Computed values

interstitial O near the a-Hf$_{0.5}$Zr$_{0.5}$O$_{2}$/a-SiO$_{2}$ interface (on the a-Hf$_{0.5}$Zr$_{0.5}$O$_{2}$ side, 5.8 Å from interface 2, bonds: 2 O at charge +2, 1 Hf and 2 Zr at charge -2) was studied in HISS (remark: one site in one model; its depth differs with its charge; the same calculation in HSE06 missed its lab check), where its effective correlation energy U (charge +1) equals -0.60 eV and its effective correlation energy U (charge 0) equals 1.76 eV.

Within hybrid DFT (HSE06), an O vacancy in amorphous In-Ta oxide (In:Ta = 5:1) (mean over sites) (remark: a learned potential made the glass; not checked against measurements) is found to have a lowest single-hop barrier (charge +2, the vacancy moves) of 0.62 eV.

Within DFT (r2SCAN), a Zn atom (bonded to 4 O; to 3 O without the defect; 3.66 Å from the defect) at an O vacancy holding two H (charge 0; as two H on metals; the missing O was bonded to 2 Ga and 1 Zn; nearest metals Zn at 1.7 Å, Ga at 2.3 Å, Ga at 2.3 Å, Zn at 3.4 Å and Ga at 3.4 Å) in amorphous gallium-zinc oxide (1:2 Ga:Zn) (remark: such values missed their lab check; a learned potential made the glass; the sign means little, as η is near 1) is found to have a quadrupole coupling C_Q of ⁶⁷Zn of 30.9 MHz and a field-gradient asymmetry η of 0.95.

Si$_{3}$H$_{8}$* + Cl* → SiH$_{3}$SiH$_{2}$SiH$_{2}$* + HCl* on NbSi$_{2}$(10-12) (Si termination, precovered with 9.1 Cl per nm²) (cell cross-section 1.53 nm^2) was studied in rev-vdW-DF2 (remark: the layer has a lower arrangement that the search missed; the barrier may be too high, as the path starts above the reactants' lowest state; the surface itself rearranges; the search may have missed a lower arrangement of the layer; may include a further rebuilding of the surface), where its Si-H distance in the transition state (breaking bond) equals 1.90 Å, its H-Cl distance in the transition state (forming bond) equals 1.55 Å, its magnitude of the transition state's imaginary frequency (rigid slab) equals 654 cm-1, its net Bader charge on the adsorbate in the transition state equals -0.17 e and its zero-point correction to the forward barrier equals -0.09 eV.

Within HSE06 on r²SCAN geometries, Sn-doped AlAs (F-43m, 6.8×10²⁰ cm⁻³, 3.12% of Al sites substituted) (periodic neutral impurities, r2SCAN lattice of the undoped host, spin-orbit coupling neglected) (remark: this method missed its lab check; its carriers are neither clearly free nor bound) is found to have a theoretical change in the band gap on doping (between the host-like band edges) of -0.024 eV.

A surface O atom (bonded to Ge, and to Ga of the adsorbate; level with the adsorbate-free surface's top heavy atom) beside the adsorbed product of the step O-H* + GaMe3 → O-GaMe2* + CH4 on OH/H-terminated Ge(100)-(2×1) (one of each per dimer, all OH on the same side of the dimer row) (at a coverage of 0.78/nm²) was studied in PBEsol ΔSCF on r²SCAN+rVV10 geometries (remark: its lab check passed, but had no case like this; the product may have lower forms), where its core-level O 1s binding energy (from the vacuum level of the adsorbate-free surface, calibrated to one measured line) equals 534.37 eV.

A Zn atom (bonded to 3 O; to 4 O without the defect; 1.73 Å from the defect) at an O vacancy with one H 3.5 Å away (charge -1; as H on metal; the missing O was bonded to 2 In and 1 Zn; the metals nearest to the vacant site are In at 1.6 Å, Zn at 1.7 Å, Zn at 1.8 Å, In at 3.6 Å and Zn at 4.0 Å) in amorphous phase of In-Ga-Zn-O with 2:1:2 cation stoichiometry was studied in HSE06 on r²SCAN geometries (remark: such values missed their lab check; a learned potential made the glass; metals trap two of the electrons, and in HSE06 such forms are almost never as stable as charge +1), where its quadrupole coupling C_Q of ⁶⁷Zn equals -19.8 MHz.

the reaction AlH(CH3)2* → AlH(CH3)* + CH3* on Al-terminated RuAl(100) precovered with 2.5 Me-amd per nm² (1.61 nm² cell, Me-amd: N,N'-dimethylacetamidinate) was studied in rev-vdW-DF2 (remark: this method missed its lab check on clean surfaces' barriers; the clean surface's cell may differ in width), where its energy of the transition state less that on the clean surface, both relative to the gas equals 0.56 eV.

a single Hf atom on pristine α-Al$_{2}$O$_{3}$(0001) was studied in rev-vdW-DF2 (remark: the same calculation in r2SCAN+rVV10 missed its lab check on barriers; the adatom is metastable, as it's lower once it enters or rearranges the surface; it may sink or react before it hops; assumes that the spin changes freely along the path), where its hopping diffusion barrier in the easiest direction equals 1.488 eV.

The point defect Cd$_\text{Zr}$ in m-zirconium dioxide (M$_{tot}$ = 2 μ_B at q = +2, M$_{tot}$ = 1 μ_B at q = +1) was studied in hybrid DFT (HSE06) (remark: the same atoms are lower as another defect; the host itself traps this carrier about as well), where its transition level above valence band (+2/+1) equals 0.34 eV and its transition level below conduction band (+2/+1) equals 4.95 eV.

Within DFT (PBEsol), monoclinic Hf$_{0.5}$Zr$_{0.5}$O$_{2}$ of space group P21/c doped with La (12.5% of cation sites) and Ti (6.25% of cation sites), compensated by vacancies on 3.12% of O sites (fully relaxed, single Hf$_{13}$Zr$_{13}$La$_{4}$Ti$_{2}$O$_{62}$ SQS) (remark: not checked against measurements) is found to have a mean optical permittivity of 5.17.

An O atom (bonded to 2 In and 2 Zn; 2.84 Å from the defect) at an O vacancy (charge 0; the missing O was bonded to 2 In and 2 Zn; nearest metals In at 1.5 Å, Zn at 1.9 Å, Zn at 2.4 Å, In at 2.5 Å and Zn at 2.9 Å) in amorphous indium-zinc oxide (1:2 In:Zn) was studied in HSE06 on r²SCAN geometries (remark: such values missed their lab check; a learned potential made the glass; includes a lasting rearrangement of the glass), where its quadrupole coupling C_Q of ¹⁷O equals -2.50 MHz.